DFT results

With r2SCAN+rVV10, we obtain for the Fm-3m CrN(100)/F-43m SiC(110) interface an ideal work of separation of 3.32 J m⁻², a shortest distance across the interface of 1.84 Å and an interface dipole Δ of -1.81 eV.

With r²SCAN, we obtain for Sn dissolved in Ag at 650 K a Gibbs energy of GB segregation of -0.133 eV, a most negative segregation energy of -0.277 eV and a volume misfit of the solute atom of 5.85 Å3.

Calculations on a film of F-43m GaP(100) on Fdd2 TiP<sub>2</sub>S<sub>6</sub>(100) with r2SCAN+rVV10 with HSE06 band edges yield a band offset VBM(GaP) − VBM(TiP<sub>2</sub>S<sub>6</sub>) of 0.794 eV and a band offset CBM(GaP) − CBM(TiP<sub>2</sub>S<sub>6</sub>) of 0.681 eV.

Calculations on I4/mmm Pt2Si(112) on I-42d ZnGeAs2(110) with r2SCAN+rVV10 (remark: this method failed a lab check: work of separation) yield an ideal work of separation of 1.81 J m⁻².

Calculations on a film of I-42d AgGaTe<sub>2</sub>(110) on Fd-3m La<sub>2</sub>Zr<sub>2</sub>O<sub>7</sub>(110) with r2SCAN+rVV10 with HSE06 band edges yield a band offset VBM(AgGaTe<sub>2</sub>) − VBM(La<sub>2</sub>Zr<sub>2</sub>O<sub>7</sub>) of 2.61 eV and a band offset CBM(AgGaTe<sub>2</sub>) − CBM(La<sub>2</sub>Zr<sub>2</sub>O<sub>7</sub>) of -1.88 eV.

With r2SCAN+rVV10, we obtain for Im-3m Nb(100) on Fm-3m HfC(100) an ideal work of separation of 4.52 J m⁻², a shortest distance across the interface of 2.15 Å and a contact potential V<sub>c</sub> of -0.495 eV.

Calculations on the junction between AlSb<sub>0.75</sub>As<sub>0.25</sub> and Hg<sub>0.4375</sub>Cd<sub>0.5625</sub>S<sub>0.6875</sub>Te<sub>0.3125</sub> grown on InAs(110) with HSE06+SOC yield a band offset VBM(AlAs<sub>0.25</sub>Sb<sub>0.75</sub>) − VBM(Hg<sub>0.4375</sub>Cd<sub>0.5625</sub>S<sub>0.6875</sub>Te<sub>0.3125</sub>) of 0.535 eV, a theoretical E<sub>g</sub>(AlSb0.75As0.25) of 1.47 eV and a theoretical E<sub>g</sub>(Hg<sub>0.4375</sub>Cd<sub>0.5625</sub>S<sub>0.6875</sub>Te<sub>0.3125</sub>) of 0.657 eV.

Calculations on the P6<sub>3</sub>/mmc RhTe(10-10)/Pm-3m HoHg(100) interface with r2SCAN+rVV10 yield an ideal work of separation of 2.96 J m⁻², a shortest distance across the interface of 2.80 Å and a contact potential V<sub>c</sub> of 1.42 eV.

Calculations on P2<sub>1</sub>/c Ba<sub>3</sub>P<sub>14</sub>(011) contacted by Pnma IrSi(101) with r2SCAN+rVV10 with HSE06 band edges (remark: this method failed a lab check: a barrier's change between two metals on one substrate) yield an n-SBH of 1.26 eV and a p-SBH of 1.18 eV.

Calculations on the Fm-3m Al(100)/I4/mmm Na<sub>4</sub>OI<sub>2</sub>(001) interface with r2SCAN+rVV10 (remark: this method failed a lab check: work of separation) yield an ideal work of separation of 0.236 J m⁻².

With r2SCAN+rVV10, we obtain for the Pnnm RuP<sub>2</sub>(010)/P4<sub>2</sub>/mnm TiO<sub>2</sub>(110) interface an ideal work of separation of 0.762 J m⁻², a shortest distance across the interface of 1.59 Å and an interface dipole Δ of 0.155 eV.

With r2SCAN+rVV10, we obtain for the Pm-3m TlCl(100)/Fm-3m NdN(100) interface an ideal work of separation of 0.344 J m⁻², a shortest distance across the interface of 3.06 Å and an interface dipole Δ of 0.284 eV.

With r2SCAN+rVV10, we obtain for the P-4m2 AlInAs<sub>2</sub>(100) [zincblende (110)]/Pnma LaLuO<sub>3</sub>(100) interface, fit 3 an ideal work of separation of 1.97 J m⁻², a shortest distance across the interface of 1.77 Å and an interface dipole Δ of 1.66 eV.

With r2SCAN+rVV10, we obtain for PtTeS on ZrSeS an E<sub>b</sub> of 14.4 meV/Å², a separation between the two sheets of 3.21 Å and an interface dipole Δ of 0.0681 eV.

With r2SCAN+rVV10, we obtain for Pm-3m YAg(100) on Fm-3m TaN(100) an ideal work of separation of 2.88 J m⁻², a shortest distance across the interface of 2.35 Å and a contact potential V<sub>c</sub> of 0.407 eV.

Calculations on 1L-BiOCl on a Cu(111) electrode with r2SCAN+rVV10 yield an unrelaxed interfacial cleavage energy of 0.414 J m⁻², a sheet-to-surface distance of 2.67 Å, a contact work function of 4.88 eV and a ΔE<sub>vac</sub> on adding the sheet of -0.491 eV.

With r2SCAN+rVV10 with HSE06 band edges, we obtain for a film of Pnma SnSe(100) on Fmmm Cs<sub>2</sub>P<sub>3</sub>(001) a band offset VBM(SnSe) − VBM(Cs<sub>2</sub>P<sub>3</sub>) of -1.05 eV and a band offset CBM(SnSe) − CBM(Cs<sub>2</sub>P<sub>3</sub>) of -1.46 eV.

With r2SCAN+rVV10, we obtain for Pmmn CuTe(001) on C2/m Ga2O3(100) (remark: this method failed a lab check: work of separation) an ideal work of separation of 0.386 J m⁻².

With r2SCAN+rVV10, we obtain for 4H SiC(10-10) on Cmcm CaPtO3(001) a shortest distance across the interface of 1.46 Å.

With r²SCAN, we obtain for Sr2CaO3 in P-3m1 a bulk elastic modulus of 100 GPa.

With HSE06 with r2SCAN's spin-orbit shift, we obtain for 1L-PdSe<sub>2</sub>/1L-MoTe<sub>2</sub> a theoretical E<sub>g</sub>(MoTe<sub>2</sub>) of 1.37 eV and a theoretical E<sub>g</sub>(PdSe<sub>2</sub>) of 2.25 eV.

With r2SCAN+rVV10 with HSE06 band edges, we obtain for a film of P6<sub>3</sub>mc InN(10-10) on Cm AlGa<sub>3</sub>N<sub>4</sub>(010) [wurtzite (11-20)] a band offset VBM(InN) − VBM(AlGa<sub>3</sub>N<sub>4</sub>) of 0.828 eV and a band offset CBM(InN) − CBM(AlGa<sub>3</sub>N<sub>4</sub>) of -2.22 eV.

With r2SCAN+rVV10 with HSE06 band edges, we obtain for R-3m CuAlO2(11-20) on P21/m TiS3(001), fit 2 a band offset VBM(CuAlO<sub>2</sub>) − VBM(TiS<sub>3</sub>) of -0.0929 eV and a band offset CBM(CuAlO<sub>2</sub>) − CBM(TiS<sub>3</sub>) of 2.32 eV.

Calculations on P63mc BeO(11-20) on F-43m YPtSb(110) with r2SCAN+rVV10 yield an ideal work of separation of 0.640 J m⁻², a shortest distance across the interface of 2.54 Å and an interface dipole Δ of -0.332 eV.